DFT results

cubic W2MoRu in Fm-3m by PET-OMAD-S (machine-learned potential) (remark: without LO-TO splitting) -> highest optical phonon frequency at Γ 215 cm-1
tetragonal BaAu2Ga2 in I4/mmm by revTPSS -> electronic DOS in a window of about ±0.2 eV centered on the Fermi energy 0.563 states/eV per atom
tetragonal Bi2GeS in I-42d by LDA (remark: doubtful: it relaxed to a cell whose proportions differ from the given one's by over 8%) -> electronic DOS in a window of about ±0.2 eV centered on the Fermi energy 0.498 states/eV per atom
rhombohedral ReB3 in R-3m by r²SCAN+SOC -> formation energy -0.1 eV atom⁻¹
delafossite YCuO2 in R-3m by PET-OMAD-S (machine-learned potential) -> atomic volume 15 A^3/atom
Cs2Li3At5 in C2/m, +2.4% biaxial strain in the (100) plane by PET-MAD-S 1.6 (machine-learned potential) (remark: doubtful: it relaxed to a cell whose proportions differ from the given one's by over 8%) -> elastic strain energy 2.323 meV per atom, ⟨σ_∥⟩ (tension positive) 0.245 GPa
cubic Pt4AlGa3Ge4 in P-43m by r2SCAN -> electronic DOS in a window of about ±0.4 eV centered on the Fermi energy 0.292 states/eV per atom
Hf4CF3 in Pm-3m, on the lattice of Hf4CN3 by HSE06 -> calculated bandgap energy 0.0 eV